First-principles data

crystal; symmetry; case; functional; remark; result
tetragonal BaSrTa₂O₆; P4/mmm, #123; at the lattice parameters of BaSrRu₂O₆; DFT-PBE; doubtful; electronic density of states near the Fermi level (within about 0.2 eV) 0.227 states/eV per atom
tetragonal CaHfCd₆; P4/mmm, #123; +0.8% strain applied along the [100] axis; DFT-PBEsol; -; "electronic density of states near the Fermi level (within about 0.2 eV) 0.602 states/eV per atom; strain energy 0.307 meV atom⁻¹; σ_uniaxial (tensile > 0) 0.733 GPa"
Pt2Si; P63/mmc; at 16 GPa; r²SCAN+rVV10; -; electronic density of states near the Fermi level (within about 0.2 eV) 0.407 states/eV per atom
trigonal BeGeBi₂; P3m1, #156; -; SCAN; -; "electronic density of states near the Fermi level (within about 0.2 eV) 0.184 states/eV per atom; mean Fermi speed 5.283 10⁵ m/s"
γ-TiCu; P4/nmm; -1.6% uniaxial strain along [100]; DFT-PBE; -; "electronic density of states near the Fermi level (within about 0.2 eV) 0.623 states/eV per atom; mean Fermi speed 3.820 10⁵ m/s; strain energy 1.455 meV atom⁻¹; σ_uniaxial (tensile > 0) -1.660 GPa"
orthorhombic TaSi₂; Cmcm, #63; -; WC; -; electronic density of states near the Fermi level (within about 0.2 eV) 0.418 states/eV per atom
tetragonal Ge₃C; P-4m2, #115; +2% strain applied along the [100] axis; PW91; -; electronic density of states near the Fermi level (within about 0.2 eV) 0.117 states/eV per atom
rhombohedral Li₂Ni₃Ga; R-3m, #166; (10-10) in-plane biaxial strain of +2%; DFT-PBEsol; -; "electronic density of states near the Fermi level (within about 0.2 eV) 0.610 states/eV per atom; mean biaxial stress (tension positive) 3.872 GPa"
PaIr3; Pm-3m; -2.4% biaxial strain in the (001) plane; WC; -; "electronic density of states near the Fermi level (within about 0.2 eV) 0.483 states/eV per atom; mean Fermi speed 6.196 10⁵ m/s"
2H-TaS₂; -; -; PBE+D3(BJ); -; electronic density of states near the Fermi level (within about 0.2 eV) 0.752 states/eV per atom
rhombohedral Hf₃Zr₂N₅; R-3m, #166; (0001) in-plane biaxial strain of -1.5%, no out-of-plane cell relaxation; vdW-DF-C09; -; "electronic density of states near the Fermi level (within about 0.2 eV) 0.313 states/eV per atom; strain energy 10.77 meV atom⁻¹; mean biaxial stress (tension positive) -10.22 GPa"
tetragonal Co₄BC; I422, #97; ferromagnetic order; DFT (LDA); -; "electronic density of states near the Fermi level (within about 0.2 eV) 1.188 states/eV per atom; spin polarisation near the Fermi level -44.15 %; largest on-site spin moment 0.674 Bohr magnetons"